Simulation summary

When YIn in Cmcm is calculated with r2SCAN meta-GGA, the elastic constant (C44) is 31.3 GPa, the elastic constant (C55) is 62.9 GPa and the elastic constant (C66) is 27.6 GPa.

When PdPtGe in F$\bar{4}$3m is calculated with r2SCAN meta-GGA, the volume is 16.5 Å³ per atom.

When TlSrAlF$_{6}$ in Imma is calculated with r2SCAN meta-GGA, the volume is 15.8 Å³ per atom.

We ran r²SCAN + SOC on Bi2SnSe4 in R-3m and found that its valence spin splitting is 0.00 meV, its valence spin splitting coefficient α is 0.00 eV Å, its conduction spin splitting is 0.00 meV and its conduction spin splitting coefficient α is 0.00 eV Å.

When Mg$_{5}$Ir$_{2}$ in P6$_{3}$/mmc is calculated with r2SCAN meta-GGA, the mean Bader charge (Mg) is 1.50 e and the mean Bader charge (Ir) is -3.75 e.

We ran r2SCAN meta-GGA on monoclinic V$_{6}$C$_{5}$ in C2/m and found that its interband ε2 (0.5 eV) is 66, its interband ε2 (0.75 eV) is 57, its interband ε2 (1 eV) is 46, its interband ε2 (1.25 eV) is 37, its interband ε2 (1.5 eV) is 30 and its interband ε2 (2 eV) is 21.

We ran r2SCAN meta-GGA on Ag$_{3}$Au$_{4}$In in I4/mmm and found that its field gradient Vzz (In) is -0.80 ×10²¹ V/m², its field gradient's asymmetry (In) is 0.00, its quadrupole coupling size (In) is 14.9 MHz and its highest NQR line (In) is 2.49 MHz.

We ran r²SCAN+rVV10 on Ag$_{5}$PdTe$_{6}$ in C2/m and found that its mean Bader basin volume (Ag) is 19.7 Å³, its mean Bader basin volume (Pd) is 17.9 Å³ and its mean Bader basin volume (Te) is 28.7 Å³.

We ran r2SCAN meta-GGA on Sc6Co5 in Immm and found that its largest spin moment within a sphere is 1.21 μB.

When BaZr$_{5}$N$_{7}$ in Cmcm is calculated with HSE06 hybrid DFT, the computed band gap is 0.00 eV.

When La4Rh3Au in Pmm2 is calculated with r2SCAN meta-GGA, the mean Bader basin volume (La) is 22.4 Å³, the mean Bader basin volume (Rh) is 26.1 Å³ and the mean Bader basin volume (Au) is 28.5 Å³.

When Ag$_{2}$Zn$_{5}$Ga$_{4}$ in C2/m is calculated with r2SCAN meta-GGA, the electrons per atom (filled shells, Ga 4p) is 2.5 and the band centre from the Fermi level (filled shells, Ga 4p) is -3.78 eV.

When Ca$_{3}$MgAu$_{2}$ in Immm is calculated with r2SCAN meta-GGA, the permittivity at 633 nm (ε1) is -10 and the permittivity at 633 nm (ε2) is 13.

When La$_{2}$Pd$_{3}$Zn$_{4}$Al in P$\bar{4}$m2 is calculated with r2SCAN meta-GGA, the states at the Fermi level per eV per atom of its element (La 5d) is 0.92, the states at the Fermi level per eV per atom of its element (La 4f) is 0.11, the states at the Fermi level per eV per atom of its element (Pd 4d) is 0.16, the states at the Fermi level per eV per atom of its element (Zn 3d) is 0.009 and the states at the Fermi level per eV per atom of its element (Al 3p) is 0.66.

We ran r2SCAN meta-GGA on Hf$_{2}$CuGa$_{2}$ in C2/m and found that its formation energy is -0.51 eV per atom.

We ran HSE06 hybrid DFT on CaMn$_{2}$(P$_{2}$O$_{7}$)$_{2}$ in P1 and found that its sizes of the largest moments within atomic spheres (Mn) is 3.28 μB.